{"compound": "monoclinic Sr₂Pd₃ZnAlGa₃", "space_group": "Cm, monoclinic", "method": "r2SCAN+SOC", "remark": "doubtful: it includes the strain energy of another functional's geometry", "energy of mixing ΔE_mix (reference states: Sr₂Pd₃ZnGa₄ and Sr₂Pd₃ZnAl₄, both in space group P4̄m2) [meV per atom]": -0.393}